First-principles data

formula  space group  system  expt.  method  result
ZrBe5  R32  -  -  r2SCAN meta-GGA  mean atomic volume 11.7 Å³/atom
trigonal SnGe2SSe2  P3m1  -  -  GGA-PBEsol  lowest optical phonon frequency at Γ (imaginary shown as negative) 62.80 cm^-1
wurtzite mercury telluride(10-10) surface  -  film thickness 8.0 Å  HgTe (F-43m): electron affinity 5.5 eV  r²SCAN+D4  conduction band minimum below the vacuum level 4.11 eV
orthorhombic AlBN2  Pmc21  Cd_Al defect, substitution level 1/8  -  r2SCAN meta-GGA  total spin magnetic moment of the cell 1 μB; largest local spin magnetic moment μ_spin 0.188 μB